Crystal; Symmetry; Case; Functional; Remark; Result
In₃PAsSb; Cm, monoclinic; (001) plane strained biaxially by +2.25%, remaining dimensions unchanged; PET-MAD-S 1.6 (machine-learned potential); -; "energy difference ΔE with respect to the unstrained lattice 11.13 meV per atom; average in-plane normal stress (+ tensile, − compressive) 2.540 GPa"
ordered NiGe₀.₁₂₅Si₀.₈₇₅; Cm, monoclinic; (001) plane strained biaxially by +1.6%, remaining dimensions unchanged; PET-OMAD-S (machine-learned potential); -; "energy difference ΔE with respect to the unstrained lattice 6.629 meV per atom; average in-plane normal stress (+ tensile, − compressive) 5.337 GPa"
InGaAlAs₃; Imm2, orthorhombic; -1.5% uniaxial deformation along [010]; PBE; -; "energy difference ΔE with respect to the unstrained lattice 1.731 meV per atom; tension-positive uniaxial stress -1.405 GPa"
MnFeNi₂; I4̄m2, tetragonal; +3.6% isotropic strain within the (001) plane; MEAM (force field); not the ground state; "energy difference ΔE with respect to the unstrained lattice 15.94 meV per atom; average in-plane normal stress (+ tensile, − compressive) 5.318 GPa"
Ge9Si; R3m; +1.5% biaxial strain in the (10-10) plane; PBE; -; "energy difference ΔE with respect to the unstrained lattice 4.209 meV per atom; average in-plane normal stress (+ tensile, − compressive) 1.984 GPa"
W₂Mo₂S₅Se₃; P3m1, trigonal; +1.5% isotropic strain within the (0001) plane; PBE+D3(BJ); -; "energy difference ΔE with respect to the unstrained lattice 6.378 meV per atom; average in-plane normal stress (+ tensile, − compressive) 3.793 GPa"
SnZnTe₂; -; two-dimensional structure, biaxially strained in plane by +1.5%; PET-MAD-S 1.6 (machine-learned potential); -; "energy difference ΔE with respect to the unstrained lattice 3.474 meV per atom; average in-plane stress σ2D (+ tensile, − compressive) 0.906 N/m"
carbon; Fd3̄m, cubic; -2% uniaxial deformation along [001]; vdW-DF-cx; -; "energy difference ΔE with respect to the unstrained lattice 7.268 meV per atom; tension-positive uniaxial stress -20.42 GPa"
TaNbP2; C2; +1% biaxial strain in the (010) plane; PBE; -; "energy difference ΔE with respect to the unstrained lattice 3.637 meV per atom; average in-plane normal stress (+ tensile, − compressive) 3.766 GPa"
ordered Sc₀.₆Al₀.₄N; R3̄m, rhombohedral; uniaxially strained by +1.5% along [112̄0], zero transverse strain; PBE; -; "energy difference ΔE with respect to the unstrained lattice 2.856 meV per atom; tension-positive uniaxial stress 6.128 GPa"
Ba₂LaAg₅S₆; C2/m, monoclinic; +2.4% isotropic strain within the (001) plane; CHGNet 0.3.0 (machine-learned potential); -; "energy difference ΔE with respect to the unstrained lattice 4.236 meV per atom; average in-plane normal stress (+ tensile, − compressive) 1.074 GPa"
Co₂PtNi₂; R3̄m, rhombohedral; +1.6% isotropic strain within the (0001) plane; EAM (force field); -; "energy difference ΔE with respect to the unstrained lattice 5.726 meV per atom; average in-plane normal stress (+ tensile, − compressive) 4.629 GPa"
alpha-titanium; P6₃/mmc, hexagonal; (0001) plane strained biaxially by +2.4%, remaining dimensions unchanged; PET-MAD-S 1.6 (machine-learned potential); -; "energy difference ΔE with respect to the unstrained lattice 15.19 meV per atom; average in-plane normal stress (+ tensile, − compressive) 5.694 GPa"
Sc₅InN₆; Cmmm, orthorhombic; +1% isotropic strain within the (100) plane; r²SCAN; -; "energy difference ΔE with respect to the unstrained lattice 2.710 meV per atom; average in-plane normal stress (+ tensile, − compressive) 3.974 GPa"
rutile germanium dioxide; P4₂/mnm, tetragonal; -2% isotropic strain within the (001) plane; rigid-ion Morse (force field); -; "energy difference ΔE with respect to the unstrained lattice 12.65 meV per atom; average in-plane normal stress (+ tensile, − compressive) -11.19 GPa"
Ba₂BiTaO₆; Pmm2, orthorhombic; +1.5% isotropic strain within the (100) plane; vdW-DF2; -; "energy difference ΔE with respect to the unstrained lattice 3.272 meV per atom; average in-plane normal stress (+ tensile, − compressive) 1.802 GPa"
perovskite strontium cobaltite; -; -1% isotropic strain within the (111) plane; SevenNet-l3i5 (machine-learned potential); -; "energy difference ΔE with respect to the unstrained lattice 1.478 meV per atom; average in-plane normal stress (+ tensile, − compressive) -2.060 GPa"
wurtzite GaN; P63mc; -0.5% uniaxial strain along [0001]; PBEsol; -; energy difference ΔE with respect to the unstrained lattice 0.424 meV per atom
ordered Hf₀.₂₅Ti₀.₇₅O₂; P2/m, monoclinic; +2.4% isotropic strain within the (001) plane; PET-MAD-S 1.6 (machine-learned potential); -; "energy difference ΔE with respect to the unstrained lattice 12.41 meV per atom; average in-plane normal stress (+ tensile, − compressive) 7.638 GPa"
In₄Ga₄P₅As₃; Cm, monoclinic; -0.8% uniaxial deformation along [010]; SevenNet-l3i5 (machine-learned potential); -; "energy difference ΔE with respect to the unstrained lattice 0.447 meV per atom; tension-positive uniaxial stress -0.724 GPa"
ordered Ga₁.₅Al₀.₅O₃; Cm, monoclinic; -2% uniaxial deformation along [001]; LDA; -; "energy difference ΔE with respect to the unstrained lattice 3.007 meV per atom; tension-positive uniaxial stress -4.745 GPa"
Al2CS; R-3m; -0.5% uniaxial strain along [1-100]; SevenNet-l3i5 (machine-learned potential); -; "energy difference ΔE with respect to the unstrained lattice 0.200 meV per atom; tension-positive uniaxial stress -1.036 GPa"
antimony telluride; R3̄m, rhombohedral; +3% uniaxial deformation along [112̄0]; PBE+D3(BJ); -; "energy difference ΔE with respect to the unstrained lattice 4.306 meV per atom; tension-positive uniaxial stress 1.460 GPa"
ordered Sc₀.₇₅Al₀.₂₅N; Pmmm, orthorhombic; +0.75% isotropic strain within the (100) plane; r²SCAN; -; "energy difference ΔE with respect to the unstrained lattice 1.724 meV per atom; average in-plane normal stress (+ tensile, − compressive) 3.786 GPa"